Relaxed structures from a DFT study of interstitial He at the C core of the Lomer edge dislocation in SiC (F-43m)

They can include metastable forms and reference structures, such as a clean host or a free molecule. Learned potentials proposed many of the starting structures, and made any amorphous part.

The defect in the dipole's cell (C280HeSi280, charge -2), relaxed in r2SCAN:
561
Lattice="15.3561 -15.482 -1.5404 15.3562 15.482 1.5401 0 0 12.3218" pbc="T T T"
Si 15.319 -13.819 0.002
C 13.92 -12.651 0.002
C 16.971 -12.726 0.002
Si 15.751 -9.397 0.002
Si 18.831 -9.444 0.002
Si 12.739 -9.319 0.001
Si 9.728 -9.209 0.001
C 20.432 -8.356 0.002
C 14.278 -8.266 0.001
C 17.315 -8.307 0.002
C 8.186 -8.197 0.001
C 11.27 -8.209 0.001
Si 6.649 -5.162 0.001
Si 9.728 -5.161 0
Si 12.738 -5.071 0.001
Si 15.735 -4.989 0.002
Si 18.822 -4.951 0.003
Si 21.961 -4.885 0.002
Si 25.12 -4.884 0.001
C 8.188 -4.178 0
C 5.178 -4.059 0.001
C 11.198 -4.06 0
C 14.167 -3.909 0.001
C 17.216 -3.863 0.002
C 20.337 -3.794 0.003
C 26.75 -3.79 0
C 23.541 -3.694 0.002
Si 7.041 -1.038 0.001
Si 9.34 -1.037 -0.001
He 23.545 -1.041 0.001
Si 4.181 -0.676 0.001
Si 12.201 -0.675 0
Si 1.131 -0.582 0.001
Si 15.248 -0.581 0.001
Si 18.341 -0.518 0.003
Si 28.745 -0.517 0.001
Si 21.491 -0.348 0.003
Si 25.59 -0.347 0.001
C 15.07 -14.905 1.542
Si 14.077 -11.563 1.542
Si 17.127 -11.631 1.542
C 18.761 -10.563 1.543
C 15.666 -10.491 1.542
C 12.678 -10.375 1.542
Si 8.187 -7.184 1.542
Si 11.274 -7.187 1.541
Si 14.29 -7.196 1.542
Si 17.328 -7.194 1.543
Si 20.434 -7.205 1.542
Si 23.541 -7.208 1.541
C 6.64 -6.177 1.542
C 9.734 -6.178 1.541
C 12.779 -6.12 1.541
C 15.79 -6.085 1.542
C 18.868 -6.079 1.543
C 21.988 -6.04 1.542
Si 8.19 -3.174 1.541
Si 5.252 -3.016 1.541
Si 11.129 -3.016 1.54
Si 14.044 -2.822 1.541
Si 17.094 -2.761 1.543
Si 20.244 -2.669 1.546
Si 26.837 -2.667 1.543
C 6.773 -2.05 1.541
C 9.605 -2.049 1.54
C 3.931 -1.759 1.541
C 12.448 -1.759 1.54
C 15.466 -1.671 1.541
C 18.555 -1.614 1.543
C 28.536 -1.61 1.541
C 21.747 -1.481 1.549
C 25.34 -1.478 1.548
Si 6.24 1.436 1.541
Si 10.146 1.433 1.539
Si 3.052 1.598 1.542
Si 13.328 1.594 1.538
Si 16.412 1.657 1.541
Si 19.427 1.757 1.546
Si 27.655 1.763 1.545
Si 22.25 2.086 1.544
Si 24.831 2.089 1.543
C 8.184 2.409 1.54
C 4.781 2.653 1.542
C 11.595 2.656 1.537
C 14.759 2.759 1.538
C 17.808 2.831 1.54
C 20.695 3.047 1.544
C 26.388 3.049 1.542
C 23.541 3.325 1.545
Si 6.623 5.943 1.541
Si 9.751 5.941 1.539
Si 12.898 6.036 1.538
Si 15.978 6.082 1.539
Si 18.989 6.16 1.542
Si 21.999 6.272 1.542
C 8.187 7.108 1.54
C 11.296 7.128 1.539
C 14.414 7.178 1.539
C 17.451 7.217 1.541
C 20.458 7.273 1.542
Si 18.995 10.409 1.541
Si 12.908 10.531 1.54
Si 15.998 10.492 1.54
C 14.517 11.622 1.541
C 17.567 11.575 1.541
Si 23.536 -2.566 1.57
Si 15.317 -13.82 3.082
C 13.918 -12.652 3.082
C 16.97 -12.726 3.082
Si 15.751 -9.397 3.082
Si 18.831 -9.444 3.083
Si 12.739 -9.319 3.082
Si 9.728 -9.208 3.082
C 20.432 -8.356 3.082
C 14.278 -8.266 3.082
C 17.315 -8.307 3.083
C 8.186 -8.196 3.082
C 11.27 -8.209 3.082
Si 6.649 -5.162 3.082
Si 9.728 -5.161 3.081
Si 12.739 -5.07 3.081
Si 15.736 -4.989 3.083
Si 18.821 -4.952 3.084
Si 21.96 -4.891 3.086
Si 25.121 -4.89 3.084
C 8.188 -4.178 3.081
C 5.178 -4.059 3.082
C 11.198 -4.06 3.08
C 14.167 -3.908 3.081
C 17.218 -3.864 3.083
C 20.338 -3.797 3.085
C 26.748 -3.794 3.082
C 23.541 -3.708 3.094
Si 7.041 -1.038 3.081
Si 9.34 -1.037 3.08
Si 4.18 -0.676 3.082
Si 12.202 -0.675 3.08
Si 1.128 -0.582 3.082
Si 15.251 -0.582 3.081
Si 18.35 -0.517 3.083
Si 28.736 -0.516 3.081
Si 21.54 -0.369 3.084
Si 25.541 -0.368 3.082
C 5.898 0.376 3.082
C 10.482 0.375 3.079
C 2.8 0.514 3.082
C 13.581 0.514 3.078
C 16.666 0.575 3.08
C 19.758 0.673 3.083
C 27.332 0.676 3.083
C 22.722 1.065 3.082
C 24.363 1.067 3.081
Si 8.187 3.58 3.08
Si 4.91 3.762 3.083
Si 11.465 3.763 3.078
Si 14.603 3.851 3.079
Si 17.65 3.917 3.081
Si 20.603 4.097 3.084
Si 26.479 4.1 3.082
Si 23.541 4.287 3.084
C 6.596 4.781 3.082
C 9.777 4.781 3.079
C 12.968 4.922 3.078
C 16.063 4.993 3.079
C 19.05 5.107 3.082
C 22.01 5.269 3.083
C 25.073 5.269 3.083
Si 11.292 8.278 3.079
Si 14.402 8.289 3.079
Si 17.441 8.285 3.081
Si 20.457 8.294 3.082
C 9.742 9.445 3.081
C 12.862 9.407 3.08
C 15.942 9.4 3.081
C 18.952 9.363 3.082
Si 14.638 12.723 3.081
Si 17.692 12.661 3.081
C 16.27 13.812 3.081
C 15.068 -14.906 4.622
Si 14.076 -11.564 4.622
Si 17.126 -11.632 4.622
C 18.761 -10.563 4.623
C 15.666 -10.491 4.622
C 12.677 -10.376 4.621
Si 8.187 -7.183 4.622
Si 11.274 -7.186 4.621
Si 14.29 -7.196 4.622
Si 17.328 -7.194 4.623
Si 20.434 -7.206 4.624
Si 23.541 -7.21 4.622
C 6.64 -6.177 4.622
C 9.735 -6.177 4.621
C 12.779 -6.119 4.621
C 15.79 -6.085 4.623
C 18.868 -6.079 4.624
C 21.987 -6.042 4.624
Si 8.19 -3.174 4.621
Si 5.251 -3.016 4.622
Si 11.13 -3.015 4.621
Si 14.046 -2.822 4.622
Si 17.098 -2.761 4.623
Si 20.253 -2.67 4.625
Si 26.829 -2.668 4.622
Si 23.536 -2.539 4.627
C 6.772 -2.05 4.622
C 9.606 -2.049 4.62
C 3.93 -1.759 4.622
C 12.45 -1.759 4.62
C 15.469 -1.672 4.621
C 18.562 -1.615 4.623
C 28.528 -1.611 4.621
C 21.771 -1.483 4.624
C 25.315 -1.481 4.623
Si 6.239 1.436 4.622
Si 10.146 1.433 4.619
Si 3.051 1.598 4.622
Si 13.329 1.594 4.619
Si 16.414 1.657 4.621
Si 19.431 1.754 4.623
Si 27.651 1.759 4.622
Si 22.25 2.08 4.623
Si 24.83 2.083 4.622
C 8.184 2.409 4.62
C 4.78 2.653 4.623
C 11.596 2.656 4.617
C 14.76 2.759 4.618
C 17.811 2.83 4.62
C 20.697 3.045 4.623
C 26.386 3.047 4.622
C 23.541 3.32 4.623
Si 6.623 5.943 4.622
Si 9.751 5.941 4.62
Si 12.898 6.036 4.619
Si 15.978 6.082 4.62
Si 18.989 6.16 4.622
Si 21.999 6.273 4.623
C 8.186 7.108 4.621
C 11.296 7.128 4.619
C 14.414 7.178 4.619
C 17.451 7.217 4.621
C 20.458 7.274 4.622
Si 18.995 10.41 4.622
Si 12.908 10.529 4.621
Si 15.997 10.492 4.621
C 14.516 11.622 4.621
C 17.566 11.575 4.621
Si 15.317 -13.82 6.162
C 13.918 -12.652 6.162
C 16.97 -12.726 6.162
Si 15.751 -9.397 6.162
Si 18.831 -9.444 6.163
Si 12.739 -9.319 6.161
Si 9.728 -9.208 6.161
C 20.432 -8.357 6.163
C 14.278 -8.266 6.162
C 17.315 -8.308 6.163
C 8.186 -8.196 6.162
C 11.27 -8.209 6.161
Si 6.649 -5.162 6.162
Si 9.728 -5.161 6.161
Si 12.739 -5.07 6.162
Si 15.736 -4.989 6.163
Si 18.823 -4.952 6.164
Si 21.963 -4.887 6.163
Si 25.118 -4.886 6.162
C 8.188 -4.178 6.162
C 5.178 -4.059 6.162
C 11.198 -4.059 6.161
C 14.168 -3.908 6.162
C 17.219 -3.863 6.163
C 20.341 -3.796 6.164
C 26.746 -3.792 6.161
C 23.542 -3.697 6.163
Si 7.041 -1.038 6.162
Si 9.341 -1.037 6.16
Si 4.179 -0.676 6.162
Si 12.203 -0.675 6.161
Si 1.127 -0.583 6.162
Si 15.252 -0.582 6.162
Si 18.354 -0.518 6.163
Si 28.732 -0.517 6.162
Si 21.546 -0.37 6.164
Si 25.535 -0.369 6.162
C 5.898 0.376 6.162
C 10.483 0.375 6.159
C 2.8 0.514 6.163
C 13.582 0.514 6.158
C 16.668 0.574 6.161
C 19.761 0.671 6.162
C 27.328 0.674 6.162
C 22.723 1.065 6.164
C 24.362 1.067 6.163
Si 8.187 3.58 6.16
Si 4.91 3.762 6.163
Si 11.466 3.763 6.158
Si 14.603 3.851 6.159
Si 17.651 3.916 6.161
Si 20.604 4.096 6.163
Si 26.478 4.098 6.162
Si 23.541 4.284 6.163
C 6.596 4.781 6.162
C 9.777 4.781 6.159
C 12.969 4.921 6.158
C 16.064 4.993 6.159
C 19.051 5.106 6.162
C 22.011 5.267 6.163
C 25.072 5.268 6.162
Si 11.293 8.277 6.161
Si 14.402 8.288 6.16
Si 17.441 8.285 6.161
Si 20.456 8.295 6.162
C 9.743 9.442 6.163
C 12.862 9.406 6.161
C 15.942 9.4 6.161
C 18.952 9.364 6.162
Si 14.634 12.723 6.161
Si 17.69 12.661 6.162
C 16.267 13.812 6.162
C 15.07 -14.905 7.702
Si 14.077 -11.563 7.701
Si 17.127 -11.632 7.703
C 18.761 -10.563 7.704
C 15.666 -10.491 7.703
C 12.678 -10.375 7.701
Si 8.187 -7.184 7.702
Si 11.274 -7.187 7.702
Si 14.29 -7.196 7.702
Si 17.328 -7.194 7.703
Si 20.434 -7.206 7.703
Si 23.542 -7.21 7.702
C 6.64 -6.177 7.702
C 9.735 -6.177 7.702
C 12.779 -6.12 7.702
C 15.79 -6.085 7.703
C 18.868 -6.08 7.703
C 21.987 -6.042 7.702
Si 8.19 -3.174 7.702
Si 5.251 -3.016 7.702
Si 11.13 -3.015 7.701
Si 14.046 -2.822 7.702
Si 17.099 -2.761 7.704
Si 20.253 -2.67 7.704
Si 26.829 -2.669 7.701
Si 23.537 -2.539 7.7
C 6.772 -2.05 7.702
C 9.606 -2.049 7.701
C 3.93 -1.759 7.702
C 12.449 -1.759 7.701
C 15.469 -1.672 7.702
C 18.562 -1.615 7.704
C 28.528 -1.611 7.702
C 21.772 -1.483 7.703
C 25.316 -1.481 7.702
Si 6.239 1.436 7.702
Si 10.147 1.433 7.7
Si 3.051 1.598 7.703
Si 13.329 1.594 7.699
Si 16.414 1.657 7.701
Si 19.431 1.754 7.702
Si 27.651 1.759 7.701
Si 22.251 2.08 7.704
Si 24.831 2.083 7.703
C 8.184 2.409 7.7
C 4.78 2.653 7.703
C 11.596 2.656 7.697
C 14.76 2.759 7.699
C 17.811 2.83 7.7
C 20.698 3.045 7.703
C 26.386 3.047 7.702
C 23.541 3.32 7.703
Si 6.623 5.942 7.702
Si 9.751 5.94 7.7
Si 12.899 6.035 7.699
Si 15.978 6.082 7.7
Si 18.989 6.16 7.702
Si 21.999 6.273 7.702
C 8.187 7.107 7.701
C 11.297 7.127 7.7
C 14.414 7.177 7.699
C 17.452 7.217 7.701
C 20.458 7.274 7.702
Si 18.995 10.41 7.702
Si 12.907 10.53 7.701
Si 15.997 10.492 7.701
C 14.515 11.622 7.702
C 17.566 11.576 7.702
Si 15.319 -13.819 9.242
C 13.92 -12.651 9.242
C 16.971 -12.726 9.243
Si 15.751 -9.397 9.243
Si 18.832 -9.444 9.243
Si 12.739 -9.319 9.242
Si 9.728 -9.208 9.242
C 20.432 -8.356 9.243
C 14.278 -8.266 9.242
C 17.315 -8.308 9.243
C 8.186 -8.197 9.242
C 11.27 -8.209 9.242
Si 6.649 -5.162 9.242
Si 9.728 -5.161 9.242
Si 12.739 -5.07 9.242
Si 15.736 -4.989 9.243
Si 18.822 -4.952 9.243
Si 21.961 -4.891 9.241
Si 25.121 -4.89 9.239
C 8.188 -4.178 9.242
C 5.178 -4.059 9.243
C 11.198 -4.06 9.241
C 14.167 -3.909 9.242
C 17.218 -3.864 9.243
C 20.339 -3.797 9.242
C 26.749 -3.794 9.24
C 23.542 -3.708 9.231
Si 7.041 -1.038 9.242
Si 9.34 -1.037 9.241
Si 4.18 -0.676 9.242
Si 12.202 -0.675 9.241
Si 1.128 -0.582 9.242
Si 15.251 -0.582 9.242
Si 18.35 -0.517 9.243
Si 28.736 -0.516 9.242
Si 21.54 -0.369 9.243
Si 25.541 -0.368 9.242
C 5.898 0.376 9.243
C 10.482 0.375 9.239
C 2.8 0.515 9.243
C 13.581 0.514 9.239
C 16.666 0.575 9.241
C 19.757 0.673 9.242
C 27.332 0.676 9.241
C 22.723 1.065 9.245
C 24.363 1.067 9.244
Si 8.187 3.58 9.241
Si 4.91 3.762 9.243
Si 11.466 3.763 9.239
Si 14.603 3.851 9.239
Si 17.65 3.917 9.24
Si 20.604 4.097 9.242
Si 26.479 4.1 9.241
Si 23.541 4.287 9.241
C 6.596 4.781 9.243
C 9.777 4.781 9.24
C 12.968 4.922 9.239
C 16.063 4.993 9.24
C 19.05 5.107 9.242
C 22.01 5.269 9.242
C 25.073 5.269 9.242
Si 11.293 8.277 9.24
Si 14.402 8.288 9.24
Si 17.441 8.285 9.242
Si 20.457 8.294 9.243
C 9.743 9.442 9.24
C 12.863 9.406 9.24
C 15.942 9.4 9.241
C 18.952 9.363 9.242
Si 14.634 12.723 9.242
Si 17.69 12.661 9.242
C 16.267 13.812 9.242
C 15.073 -14.905 10.783
Si 14.077 -11.563 10.783
Si 17.127 -11.631 10.783
C 18.761 -10.563 10.784
C 15.666 -10.491 10.783
C 12.678 -10.375 10.782
Si 8.187 -7.184 10.783
Si 11.274 -7.187 10.782
Si 14.29 -7.196 10.783
Si 17.328 -7.194 10.784
Si 20.435 -7.205 10.784
Si 23.541 -7.209 10.782
C 6.64 -6.178 10.783
C 9.734 -6.178 10.782
C 12.779 -6.12 10.782
C 15.79 -6.085 10.783
C 18.868 -6.079 10.784
C 21.988 -6.04 10.784
Si 8.19 -3.174 10.782
Si 5.252 -3.016 10.783
Si 11.129 -3.016 10.782
Si 14.045 -2.822 10.783
Si 17.094 -2.761 10.784
Si 20.245 -2.669 10.782
Si 26.837 -2.667 10.779
Si 23.535 -2.566 10.755
C 6.773 -2.05 10.782
C 9.605 -2.049 10.781
C 3.931 -1.759 10.783
C 12.448 -1.759 10.781
C 15.466 -1.672 10.782
C 18.555 -1.613 10.784
C 28.536 -1.61 10.782
C 21.747 -1.482 10.778
C 25.34 -1.478 10.776
Si 6.24 1.436 10.782
Si 10.146 1.433 10.78
Si 3.053 1.598 10.783
Si 13.328 1.595 10.78
Si 16.412 1.657 10.781
Si 19.427 1.757 10.779
Si 27.655 1.762 10.778
Si 22.251 2.086 10.783
Si 24.831 2.089 10.782
C 8.184 2.409 10.781
C 4.781 2.653 10.784
C 11.595 2.656 10.778
C 14.759 2.759 10.779
C 17.809 2.831 10.78
C 20.696 3.047 10.783
C 26.388 3.049 10.781
C 23.541 3.325 10.781
Si 6.623 5.943 10.783
Si 9.751 5.941 10.781
Si 12.898 6.036 10.779
Si 15.978 6.082 10.78
Si 18.989 6.16 10.782
Si 21.999 6.272 10.783
C 8.187 7.108 10.782
C 11.297 7.128 10.78
C 14.414 7.178 10.78
C 17.451 7.217 10.782
C 20.458 7.274 10.783
Si 18.995 10.41 10.783
Si 12.908 10.529 10.781
Si 15.997 10.492 10.782
C 14.516 11.622 10.782
C 17.567 11.575 10.782
C 5.899 0.376 12.323
C 10.482 0.375 12.32
C 2.801 0.515 12.324
C 13.579 0.514 12.319
C 16.663 0.575 12.321
C 19.745 0.677 12.323
C 27.344 0.68 12.323
C 22.71 1.08 12.324
C 24.375 1.081 12.323
Si 8.187 3.58 12.322
Si 4.91 3.762 12.324
Si 11.465 3.764 12.319
Si 14.602 3.851 12.32
Si 17.65 3.917 12.322
Si 20.603 4.097 12.324
Si 26.479 4.099 12.323
Si 23.541 4.286 12.323
C 6.596 4.781 12.323
C 9.777 4.781 12.32
C 12.968 4.922 12.319
C 16.063 4.993 12.32
C 19.05 5.107 12.323
C 22.01 5.268 12.324
C 25.073 5.268 12.323
Si 11.293 8.278 12.321
Si 14.402 8.289 12.32
Si 17.441 8.285 12.322
Si 20.457 8.294 12.323
C 9.742 9.444 12.322
C 12.863 9.407 12.321
C 15.942 9.399 12.322
C 18.952 9.363 12.323
Si 14.638 12.723 12.322
Si 17.692 12.66 12.322
C 16.27 13.812 12.323
